When InGaAlP₃ in No. 156 (+2% biaxial strain in the (0001) plane) is calculated with GW (G0W0@PBE), the calculated band gap Eg is 1.7 eV.

When Ca₂OsGaO₆ in No. 225 is calculated with HSEsol (remark: not the ground state), the calculated band gap Eg is 1.8 eV.